{"formula": "Ba6SrCa2Zn3", "sg": "Cmm2", "case": "-1.5% biaxial strain in the (001) plane", "xc": "DFT-r2SCAN", "remark": "without LO-TO splitting", "highest zone-center phonon [cm-1]": 147}
{"formula": "IrRhPt10", "sg": "I4/mmm", "case": "-1.5% biaxial strain in the (001) plane", "xc": "DFT-PBEsol", "remark": "without LO-TO splitting", "highest zone-center phonon [cm-1]": 214}
{"formula": "O4Sc2Sr", "sg": "C2/m, no. 12", "xc": "mTASK", "remark": "doubtful", "hole mass (harmonic mean over directions) [m_e]": 3.076}
{"formula": "MnO3Si", "sg": "R-3, no. 148", "xc": "r2SCAN+rVV10", "magnetic moment [μB/atom]": 0.00}
{"formula": "Ga5NP4", "sg": "Imm2, no. 44", "case": "constrained to the Al5NP4 lattice", "xc": "DFT-HSE06", "calculated smallest direct gap [eV]": 1.147}
{"formula": "BeMgSe3Zn", "sg": "P3m1, no. 156", "xc": "MACE-MPA-0+D3(BJ) (machine-learned potential)", "volume [Å³/atom]": 21.8}
{"formula": "CaRh2GaGe", "sg": "I4mm", "xc": "SG4", "calculated band gap [eV]": 0.00}
{"formula": "CuHg2Te4Tl", "sg": "Cm, no. 8", "xc": "MACE-MPA-0 (machine-learned potential)", "shear modulus (Hill average) [GPa]": 12.64, "Young's modulus (Hill average) [GPa]": 33.82, "Poisson's ratio (Hill average)": 0.338, "longitudinal speed of sound in a polycrystal [km/s]": 2.702, "transverse speed of sound in a polycrystal [km/s]": 1.337, "elastic Debye temperature [K]": 137.1}
{"formula": "C6MoNb2TaTi2", "sg": "C2, no. 5", "xc": "MN15-L", "calculated band gap [eV]": 0.00}
{"formula": "B3Mo", "sg": "R-3m, no. 166", "xc": "WC", "formation energy [eV/atom]": -0.34}
{"formula": "Pb3Mg3Se5Te", "sg": "P3m1", "case": "on the lattice of Cd3Mg3Se5Te", "xc": "DFT-HSE06", "calculated smallest direct gap [eV]": 1.640}
{"formula": "AsCaMn2N", "sg": "Cmcm, no. 63", "xc": "DFT-PBEsol", "largest spin moment on one atom [μB]": 1.744}